Relaxed structures from a DFT study of a free-standing 2 nm diameter [110] nanowire of MoSi2 (I4/mmm); 106 atoms per repeat

They can include metastable forms, forms that only their symmetry keeps from distorting, and reference structures, such as a clean host or a free molecule. Many lattices were held, and may come from another functional.

A wire (36 Mo and 70 Si atoms), relaxed in PBEsol:
106
Lattice="4.5302 0 0 0 31.4 0 0 -15.7 27.1932" pbc="T F F"
Si 2.265 4.345 4.515
Si 0 6.7 4.491
Si 2.265 9 4.491
Si 0 11.355 4.515
Mo 0 4.494 5.708
Mo 2.265 6.715 5.67
Mo 0 8.985 5.67
Mo 2.265 11.206 5.708
Mo 2.265 2.296 5.802
Mo 0 13.404 5.802
Si 0 2.239 6.942
Si 2.265 13.461 6.942
Si 2.265 4.447 6.993
Si 0 6.709 6.961
Si 2.265 8.991 6.961
Si 0 11.253 6.993
Si 2.265 2.141 8.238
Si 2.265 6.733 8.248
Si 0 8.967 8.248
Si 0 13.559 8.238
Si 0 4.461 8.258
Si 2.265 11.239 8.258
Si 0 -0.082 8.459
Si 2.265 15.782 8.459
Mo 2.265 0.095 9.55
Mo 0 2.279 9.604
Mo 2.265 4.507 9.569
Mo 0 6.731 9.566
Mo 2.265 8.969 9.566
Mo 0 11.193 9.569
Mo 2.265 13.421 9.604
Mo 0 15.605 9.55
Si 2.265 2.249 10.841
Si 0 13.451 10.841
Si 0 0.02 10.871
Si 0 4.491 10.863
Si 2.265 6.73 10.854
Si 0 8.97 10.854
Si 2.265 11.209 10.863
Si 2.265 15.68 10.872
Si 2.265 0.034 12.134
Si 0 15.666 12.134
Si 0 2.23 12.181
Si 2.265 4.492 12.181
Si 0 6.73 12.185
Si 2.265 8.97 12.185
Si 0 11.208 12.181
Si 2.265 13.47 12.181
Mo 0 0.063 13.457
Mo 2.265 2.255 13.474
Mo 0 4.492 13.479
Mo 2.265 6.732 13.479
Mo 0 8.968 13.479
Mo 2.265 11.208 13.479
Mo 0 13.445 13.474
Mo 2.265 15.637 13.457
Si 2.265 0.021 14.738
Si 0 15.679 14.738
Si 0 2.216 14.752
Si 2.265 4.487 14.769
Si 0 6.727 14.773
Si 2.265 8.973 14.773
Si 0 11.213 14.769
Si 2.265 13.484 14.752
Si 0 -0.011 16.08
Si 2.265 2.225 16.085
Si 0 4.484 16.092
Si 2.265 6.734 16.105
Si 0 8.966 16.105
Si 2.265 11.216 16.092
Si 0 13.475 16.085
Si 2.265 15.711 16.08
Mo 2.265 0.068 17.357
Mo 0 2.249 17.364
Mo 2.265 4.495 17.38
Mo 0 6.729 17.39
Mo 2.265 8.971 17.39
Mo 0 11.205 17.38
Mo 2.265 13.451 17.364
Mo 0 15.632 17.357
Si 0 0.008 18.578
Si 2.265 15.692 18.578
Si 2.265 2.234 18.652
Si 0 4.46 18.698
Si 2.265 6.737 18.708
Si 0 8.963 18.708
Si 2.265 11.24 18.698
Si 0 13.466 18.652
Si 2.265 0.122 19.933
Si 0 15.578 19.933
Si 0 2.172 20.043
Si 2.265 4.474 19.956
Si 0 6.7 20.008
Si 2.265 9 20.008
Si 0 11.226 19.956
Si 2.265 13.528 20.043
Mo 2.265 2.263 21.155
Mo 0 4.47 21.241
Mo 2.265 11.23 21.241
Mo 0 13.437 21.155
Mo 2.265 6.732 21.286
Mo 0 8.968 21.286
Si 2.265 4.393 22.413
Si 0 11.307 22.413
Si 0 6.684 22.493
Si 2.265 9.016 22.493

A wire (36 Mo and 70 Si atoms), relaxed in r2SCAN:
106
Lattice="4.5302 0 0 0 31.4 0 0 -15.7 27.1932" pbc="T F F"
Si 2.265 4.29 4.503
Si 0 6.696 4.489
Si 2.265 9.004 4.489
Si 0 11.41 4.503
Mo 0 4.471 5.693
Mo 2.265 6.705 5.656
Mo 0 8.995 5.656
Mo 2.265 11.229 5.693
Mo 2.265 2.257 5.801
Mo 0 13.443 5.801
Si 0 6.702 6.949
Si 2.265 8.998 6.949
Si 0 2.237 6.95
Si 2.265 4.425 6.979
Si 0 11.275 6.979
Si 2.265 13.463 6.95
Si 2.265 2.113 8.24
Si 0 4.448 8.249
Si 2.265 6.727 8.234
Si 0 8.973 8.234
Si 2.265 11.252 8.249
Si 0 13.587 8.24
Si 0 -0.181 8.503
Si 2.265 15.881 8.504
Mo 2.265 0.056 9.551
Mo 0 2.248 9.6
Mo 2.265 4.489 9.56
Mo 0 6.726 9.556
Mo 2.265 8.974 9.556
Mo 0 11.211 9.56
Mo 2.265 13.453 9.6
Mo 0 15.644 9.551
Si 2.265 2.223 10.838
Si 2.265 6.726 10.845
Si 0 8.974 10.845
Si 0 13.477 10.838
Si 0 -0.006 10.883
Si 0 4.476 10.855
Si 2.265 11.224 10.855
Si 2.265 15.706 10.883
Si 2.265 0.009 12.134
Si 0 15.691 12.135
Si 0 2.209 12.179
Si 2.265 4.481 12.178
Si 0 6.726 12.181
Si 2.265 8.974 12.182
Si 0 11.219 12.178
Si 2.265 13.491 12.18
Mo 0 0.031 13.459
Mo 2.265 2.232 13.473
Mo 0 4.48 13.478
Mo 2.265 6.727 13.479
Mo 0 8.973 13.479
Mo 2.265 11.22 13.478
Mo 0 13.468 13.474
Mo 2.265 15.669 13.459
Si 2.265 -0.001 14.735
Si 0 2.195 14.749
Si 2.265 13.505 14.749
Si 0 15.701 14.735
Si 2.265 4.475 14.768
Si 0 6.724 14.774
Si 2.265 8.976 14.774
Si 0 11.225 14.769
Si 0 -0.037 16.081
Si 2.265 2.2 16.087
Si 0 4.473 16.096
Si 2.265 6.729 16.111
Si 0 8.971 16.111
Si 2.265 11.227 16.096
Si 0 13.5 16.087
Si 2.265 15.737 16.082
Mo 2.265 0.028 17.358
Mo 0 2.223 17.361
Mo 2.265 4.477 17.385
Mo 0 6.725 17.398
Mo 2.265 8.975 17.399
Mo 0 11.223 17.385
Mo 2.265 13.477 17.361
Mo 0 15.672 17.358
Si 0 -0.016 18.578
Si 2.265 15.716 18.578
Si 2.265 2.201 18.653
Si 0 4.449 18.703
Si 2.265 6.731 18.719
Si 0 8.969 18.72
Si 2.265 11.25 18.703
Si 0 13.499 18.653
Si 2.265 0.081 19.934
Si 0 15.618 19.934
Si 0 2.157 20.032
Si 2.265 4.457 19.962
Si 0 6.691 20.022
Si 2.265 9.009 20.022
Si 0 11.243 19.962
Si 2.265 13.543 20.032
Mo 2.265 2.223 21.157
Mo 0 4.445 21.242
Mo 2.265 11.254 21.243
Mo 0 13.477 21.157
Mo 2.265 6.719 21.301
Mo 0 8.981 21.302
Si 2.265 4.35 22.413
Si 0 11.35 22.413
Si 0 6.671 22.501
Si 2.265 9.029 22.501

A wire (36 Mo and 70 Si atoms, net moment 1.2 μB), relaxed in r2SCAN:
106
Lattice="4.5302 0 0 0 31.4 0 0 -15.7 27.1932" pbc="T F F"
Si 2.265 4.29 4.504
Si 0 6.698 4.485
Si 2.265 9.003 4.485
Si 0 11.41 4.504
Mo 0 4.477 5.695
Mo 2.265 6.704 5.658
Mo 0 8.996 5.658
Mo 2.265 11.223 5.695
Mo 2.265 2.253 5.801
Mo 0 13.447 5.801
Si 0 2.238 6.947
Si 0 6.702 6.949
Si 2.265 8.998 6.949
Si 2.265 13.463 6.947
Si 2.265 4.424 6.98
Si 0 11.276 6.98
Si 2.265 2.113 8.239
Si 0 4.447 8.25
Si 2.265 6.727 8.235
Si 0 8.973 8.235
Si 0 13.588 8.24
Si 2.265 11.253 8.25
Si 0 -0.183 8.504
Si 2.265 15.883 8.505
Mo 2.265 0.055 9.551
Mo 0 2.247 9.6
Mo 2.265 4.49 9.561
Mo 0 6.727 9.557
Mo 2.265 8.973 9.557
Mo 0 11.211 9.561
Mo 2.265 13.453 9.6
Mo 0 15.645 9.551
Si 2.265 2.224 10.838
Si 2.265 6.725 10.845
Si 0 8.975 10.845
Si 0 13.476 10.838
Si 0 -0.007 10.884
Si 0 4.475 10.855
Si 2.265 11.225 10.855
Si 2.265 15.707 10.884
Si 2.265 0.01 12.135
Si 0 15.69 12.136
Si 0 2.208 12.179
Si 2.265 4.481 12.178
Si 0 6.726 12.181
Si 2.265 8.975 12.181
Si 0 11.22 12.178
Si 2.265 13.492 12.179
Mo 0 0.032 13.46
Mo 2.265 2.232 13.473
Mo 0 4.48 13.478
Mo 2.265 6.727 13.479
Mo 0 8.973 13.479
Mo 2.265 11.22 13.478
Mo 0 13.468 13.474
Mo 2.265 15.668 13.46
Si 2.265 -0.001 14.735
Si 0 2.195 14.749
Si 2.265 13.505 14.749
Si 0 15.701 14.736
Si 2.265 4.475 14.768
Si 0 6.723 14.773
Si 2.265 8.977 14.773
Si 0 11.225 14.768
Si 0 -0.037 16.082
Si 2.265 2.201 16.086
Si 0 4.473 16.095
Si 2.265 6.729 16.111
Si 0 8.971 16.111
Si 2.265 11.227 16.095
Si 0 13.499 16.086
Si 2.265 15.737 16.082
Mo 2.265 0.028 17.358
Mo 0 2.223 17.361
Mo 2.265 4.477 17.385
Mo 0 6.725 17.398
Mo 2.265 8.975 17.398
Mo 0 11.223 17.385
Mo 2.265 13.477 17.361
Mo 0 15.672 17.358
Si 0 -0.017 18.578
Si 2.265 15.717 18.578
Si 2.265 2.201 18.652
Si 0 4.45 18.702
Si 2.265 6.731 18.719
Si 0 8.969 18.719
Si 2.265 11.25 18.702
Si 0 13.499 18.653
Si 2.265 0.082 19.933
Si 0 15.618 19.933
Si 0 2.158 20.031
Si 2.265 4.457 19.962
Si 0 6.691 20.021
Si 2.265 9.008 20.021
Si 0 11.242 19.962
Si 2.265 13.542 20.032
Mo 2.265 2.223 21.157
Mo 0 4.445 21.242
Mo 2.265 11.254 21.242
Mo 0 13.477 21.158
Mo 2.265 6.719 21.301
Mo 0 8.981 21.301
Si 2.265 4.35 22.413
Si 0 11.35 22.413
Si 0 6.67 22.5
Si 2.265 9.029 22.5
